Computed values

HSE06 hybrid DFT run on zinc-blende InP in F-43m, Au on In's site, charge +1, spin 3/2, about Td symmetry, nucleus: In with 4 P at 2.55 to 2.59 Å, 4.14 Å from the atom with the most spin, mean of 12 alike (remark: the ground state is unsure) finished: atomic spin population (Voronoi partitioning) = 0.013 electrons, PAW-sphere s spin population of the atom = -0.002 electrons, local p-channel spin population (PAW-sphere projection) = 0.010 electrons, integrated d spin density inside the atomic PAW sphere = 0.010 electrons
r²SCAN ΔSCF on r²SCAN+rVV10 geometries run on β-Si3N4(0001) with 6.0 NH2 and 6.0 NH per nm², Co atom (in a molecule with no bond to the surface; bonded to 5 C and Co; one of 2 alike) of intact adsorbed dicobalt hexacarbonyl tert-butylacetylene, coverage 0.67 per nm² (remark: its lab check passed, but had no case like this; its calibration, in a metal, may not carry over; less sure, as electrons probably drifted into a level that the hole pulls down; less sure for a transition metal in a compound) finished: binding energy Eb of the cobalt 2p3/2 level with respect to the vacuum level of the surface without adsorbates (calibrated to one measured line) = 785.86 eV